According to r²SCAN, LaRhGe2 in Cmcm has a net moment of 0.00 μB per atom.
At the r2SCAN's bands fitted to HSE06's (with spin-orbit coupling) level, AgHgTeCl in Pbam shows a band gap of the bands used, in HSE06 with spin-orbit coupling of 1.66 eV.
At the r²SCAN level, Sr3CaIrO6 in R-3c (remark: the magnetic order is undecided) shows a largest atomic moment of 0.47 μB, a magnetisation of 0.07 T and a lead of parallel spins over the best other order of 3 meV per magnetic atom.
At the r²SCAN level, the (201) face of MnNi6Ge in P4/mmm shows a surface energy of 1.91 J/m².
At the r2SCAN with the coupling to phonons level, Ca3Al2GeAs in Imm2 (spin-orbit: if heavy) shows a Sommerfeld coefficient γ in r2SCAN, with any correction for spin-orbit coupling of 18.05 mJ/(mol K²).
At the r²SCAN level, Rb2CrO3 in C2/c (remark: the magnetic order is undecided) shows a largest atomic moment of 1.55 μB, a magnetisation of 0.23 T and a lead of parallel spins over the best other order of 0.0 meV per magnetic atom.
According to r²SCAN, Au8GeS6 in Pna21 has an energy of formation of -0.06 eV per atom.
According to optB86b-vdW, In5SnSb3Te in P1 has a density of 5.47 g/cm³ and an energy above competing phases of 32 meV/atom.
According to r²SCAN, the (110) face of L21 Co2ZrAl has a surface energy of 2.22 J/m².
At the r²SCAN level, Zr4NiGa in P4/mcc (remark: the magnetic order is undecided) shows a net moment of 0.09 μB per atom.
At the HSE level, Mg2HgZn2Se5 in Cmc21 shows a calculated band gap of 2.22 eV.
According to r2SCAN+rVV10, TbS2 in P4/nmm has a width of the clear window above the lowest plasmon of 0.00 eV, a width of the hyperbolic range of photon energy of 1.95 eV, a chroma C* of 44, a lightness L* of 71, a redness a* of 8 and a yellowness b* of 43.
According to r2SCAN+rVV10, Y4Ga4O11 in P1 has a net moment of 0.00 μB per atom.
At the r²SCAN level, CaPdIn2 in Cmcm shows a bulk modulus of 67 GPa.
According to perturbation theory (r2SCAN), half-Heusler ThPtSn has an electronic permittivity, as AMSET was given it of 21.9.
At the r²SCAN level, LuMoO4 in P-1 (temperature: 300) shows a lattice thermal conductivity in its best direction at 300 K by the Boltzmann equation in r2SCAN of 9.81 W/(m K), a mean lattice thermal conductivity with one isotope of each element at 300 K by the Boltzmann equation in r2SCAN of 7.80 W/(m K), a share of the heat-carrying phonons' scattering that is by four-phonon collisions at 300 K by the Boltzmann equation in r2SCAN of 3.7 %, a free path beyond which half of the heat is carried at 300 K by the Boltzmann equation in r2SCAN of 42.6 nm, a lattice thermal conductivity along a at 300 K by the Boltzmann equation in r2SCAN of 8.39 W/(m K) and a lattice thermal conductivity along b at 300 K by the Boltzmann equation in r2SCAN of 7.94 W/(m K).
According to r²SCAN, Ag2B2TeS3 in C2 has a net moment of 0.00 μB per atom.
According to Ziman's formula (on r2SCAN's electron-phonon coupling, with PBEsol's spin-orbit correction), Sc2SbS in R-3m (spin-orbit: if heavy) has a rise of the phonon-limited resistivity with temperature at 300 K in r2SCAN, with any correction for spin-orbit coupling of 0.371 % per K.
According to HSE, MgV2O5 in Cmcm has a largest atomic moment of 0.69 μB, a magnetisation of 0.00 T and a lead of parallel spins over the best other order of -7 meV per magnetic atom.
According to r2SCAN+rVV10, the (001) face of NdFe2Al in Pmma has a work function of 3.34 eV.
According to r²SCAN, La2Al2Ge3 in R-3m has a shear modulus of 37 GPa and a Young's modulus of 94 GPa.
According to r²SCAN, Sc4ZrN5 in I4/mmm has a volume of 11.5 Å³ per atom.
At the r2SCAN+rVV10 level, Zr2GeAsTe2 in P-4m2 shows a net moment of 0.00 μB per atom.
According to r²SCAN, chalcopyrite CuAlTe2 has an electronic permittivity by r2SCAN of 8.57.